Computed values

gas-phase DEA pathway of PH2(SiH3) with PH2⁻ as the ionic fragment and SiH3 as the neutral fragment / r²SCAN-D4//ωB97X-D3(BJ) (remark: not checked against measurements) / thermochemical threshold energy at 0 K 1.69 eV
W(O)H + H⁻ channel of DEA to gaseous W(O)H2 / PBE0-D3(BJ)//ωB97X-D3(BJ) (remark: not checked against measurements) / thermochemical threshold energy at 0 K 2.63 eV
e + Pt(PF3)4 → PF3 + Pt(PF3)3+ + 2e (dissociative ionization, gas phase) / B2GP-PLYP-D3(BJ)//ωB97X-D3(BJ) (remark: not checked against measurements) / thermochemical threshold energy at 0 K 9.88 eV
gas-phase ion-pair dissociation e⁻ + CH2I → CHI⁺ + H⁻ + e⁻ / B2GP-PLYP-D3(BJ)//ωB97X-D3(BJ) (remark: not checked against measurements) / thermochemical threshold energy at 0 K 12.39 eV
gas-phase dissociative ionization e⁻ + SnF4(NCMe) → SnF4 + MeCN⁺ + 2 e⁻, NCMe: acetonitrile / r²SCAN-D4//ωB97X-D3(BJ) (remark: not checked against measurements) / thermochemical threshold energy at 0 K 12.48 eV
gas-phase dissociative electron attachment e⁻ + GaCl2(SMe) → GaCl2⁻ + SMe / PBE0-D3(BJ)//ωB97X-D3(BJ) (remark: not checked against measurements) / thermochemical threshold energy at 0 K 0.22 eV
gas-phase dissociative electron attachment e⁻ + AlH2(tBu) → AlH2⁻ + tBu / ωB97M-V//ωB97X-D3(BJ) (remark: not checked against measurements) / thermochemical threshold energy at 0 K 1.86 eV
gas-phase dissociative electron attachment e⁻ + Si(allyl)H3 → Si(allyl)H2⁻ (rearranged) + H / CCSD(T)//ωB97X-D3(BJ) (remark: not checked against measurements) / thermochemical threshold energy at 0 K 2.51 eV
the gas-phase ion-pair formation e⁻ + TaCl5(py) → TaCl4(py)⁺ + Cl⁻ + e⁻, py: pyridine / PBE0-D3(BJ)//ωB97X-D3(BJ) (remark: not checked against measurements) / thermochemical threshold energy at 0 K 6.58 eV
the gas-phase dissociative ionization e⁻ + PtCl2(CO)2 → PtCl2(CO) + CO⁺ + 2 e⁻ / PBE0-D3(BJ)//ωB97X-D3(BJ) (remark: not checked against measurements) / thermochemical threshold energy at 0 K 15.89 eV
gas-phase dissociative electron attachment e⁻ + nBuOH → nPr⁻ + CH2OH, parent molecule: 1-butanol / PBE0-D3(BJ)//ωB97X-D3(BJ) (remark: not checked against measurements) / thermochemical threshold energy at 0 K 3.66 eV
gas-phase dissociative ionization e⁻ + Cu(acac)(N2) → Cu(N2) + acac⁺ (rearranged) + 2 e⁻, acac: acetylacetonato / r²SCAN-D4//ωB97X-D3(BJ) (remark: not checked against measurements; a ligand is only loosely held, with no true bond) / thermochemical threshold energy at 0 K 13.03 eV
gas-phase dissociative ionization e⁻ + SnEtCl → SnEt⁺ + Cl + 2 e⁻ / PBE0-D3(BJ)//ωB97X-D3(BJ) (remark: not checked against measurements) / thermochemical threshold energy at 0 K 10.68 eV
IrBr3⁺ + O + 2e⁻ channel in electron ionization of gaseous IrOBr3 / CCSD(T)//ωB97X-D3(BJ) (remark: not checked against measurements; some of this molecule's thresholds have a large triples correction; a ground state's spin is unsure) / thermochemical threshold energy at 0 K 13.25 eV
gas-phase dissociative electron attachment e⁻ + MoO2Cl(OEt) → MoOCl(OEt)⁻ + O / PBE0-D3(BJ)//ωB97X-D3(BJ) (remark: not checked against measurements) / thermochemical threshold energy at 0 K 4.74 eV
the gas-phase ion-pair formation e⁻ + AsI2 → AsI⁺ + I⁻ + e⁻ / PBE0-D3(BJ)//ωB97X-D3(BJ) (remark: not checked against measurements) / thermochemical threshold energy at 0 K 7.57 eV
the gas-phase ion-pair formation e⁻ + SiMe3(OPh) → SiMe3⁺ + OPh⁻ + e⁻ / B2GP-PLYP-D3(BJ)//ωB97X-D3(BJ) (remark: not checked against measurements) / thermochemical threshold energy at 0 K 8.28 eV
gas-phase ion-pair process e⁻ + Mg(O2CH)2 → Mg(O2CH)⁺ + O2CH⁻ + e⁻ / ωB97M-V//ωB97X-D3(BJ) (remark: not checked against measurements) / thermochemical threshold energy at 0 K 9.09 eV
gas-phase ion-pair formation e⁻ + GaBr3(thf) → GaBr3⁻ + THF⁺ + e⁻, thf: tetrahydrofuran / r²SCAN-D4//ωB97X-D3(BJ) (remark: not checked against measurements) / thermochemical threshold energy at 0 K 7.92 eV
electron-impact production of Cl⁺ from gaseous LuCl with neutral Lu and 2 free electrons in the final state / CCSD(T)//ωB97X-D3(BJ) (remark: not checked against measurements; includes a large, rough spin-orbit shift; an atom's spin-orbit lowering may be too small) / thermochemical threshold energy at 0 K 18.55 eV
gas-phase negative ion formation via e⁻ + ZnHI → ZnI⁻ + H / PBE0-D3(BJ)//ωB97X-D3(BJ) (remark: not checked against measurements) / thermochemical threshold energy at 0 K 0.86 eV
gas-phase dissociative electron attachment e⁻ + LaCp3 → LaCp2⁻ + Cp / ωB97M-V//ωB97X-D3(BJ) (remark: not checked against measurements; a ground state's spin is unsure; spin-contaminated) / thermochemical threshold energy at 0 K 4.00 eV
gas-phase dissociative electron attachment e⁻ + CoEt(CO)3 → Co(CO)3 + C2H5⁻ / B2GP-PLYP-D3(BJ)//ωB97X-D3(BJ) (remark: not checked against measurements; the double hybrid and the other functionals disagree; spin-contaminated) / thermochemical threshold energy at 0 K 3.83 eV
gas-phase ion-pair formation e⁻ + SiMe2(NC4H8) → SiMe2⁻ + NC4H8⁺ (rearranged) + e⁻, ligand: pyrrolidino / ωB97M-V//ωB97X-D3(BJ) (remark: not checked against measurements) / thermochemical threshold energy at 0 K 7.61 eV
gas-phase dissociative ionization e⁻ + Se(SMe)2 → Se(SMe)⁺ + SMe + 2 e⁻ / B2GP-PLYP-D3(BJ)//ωB97X-D3(BJ) (remark: not checked against measurements) / thermochemical threshold energy at 0 K 10.53 eV
gas-phase dissociative ionization e⁻ + MoCpH(CO)3 → MoCp(CO)3⁺ + H + 2 e⁻ / ωB97M-V//ωB97X-D3(BJ) (remark: not checked against measurements) / thermochemical threshold energy at 0 K 9.98 eV
the gas-phase dissociative electron attachment e⁻ + Si(nPr)Cl3 → SiCl3 + nPr⁻ / ωB97M-V//ωB97X-D3(BJ) (remark: not checked against measurements) / thermochemical threshold energy at 0 K 4.03 eV
ionizing collision of an electron with a free SiCl3(OCH2CF3) molecule producing SiCl2(OCH2CF3) + Cl⁺ + 2e / PBE0-D3(BJ)//ωB97X-D3(BJ) (remark: not checked against measurements) / thermochemical threshold energy at 0 K 17.64 eV
gas-phase negative ion formation via e⁻ + GeH2Cl2 → GeHCl2⁻ + H / PBE0-D3(BJ)//ωB97X-D3(BJ) (remark: not checked against measurements) / thermochemical threshold energy at 0 K 0.34 eV
gas-phase dissociative ionization e⁻ + Mn(EtCp) → Mn + EtCp⁺ + 2 e⁻ / PBE0-D3(BJ)//ωB97X-D3(BJ) (remark: not checked against measurements; a ground state's spin is unsure) / thermochemical threshold energy at 0 K 10.31 eV
ionizing collision of an electron with a free GeF3I molecule producing GeF3 + I⁺ + 2e / CCSD(T)//ωB97X-D3(BJ) (remark: not checked against measurements) / thermochemical threshold energy at 0 K 13.04 eV
gas-phase negative ion formation via e⁻ + RuO2F → RuO2⁻ + F / B2GP-PLYP-D3(BJ)//ωB97X-D3(BJ) (remark: not checked against measurements) / thermochemical threshold energy at 0 K 2.04 eV